Computed values

Task: estimate the HSE06 result for the (11-20) facet of rhombohedral In₂Zn₂O₅ (R3m) (5.2 Å thin film).
Answer: average nearest-neighbour interatomic distance 1.990 Å, slab thickness d between the centres of the outermost atoms 3.719 Å and shortest interatomic distance d_min 1.886 Å

Task: estimate the SevenNet-0 (machine-learned potential) result for gadolinium on the tantalum site (Gd(Ta)) in alpha-Ta₂C (1-in-18 replacement).
Answer: substitution energy E_sub 1.12 eV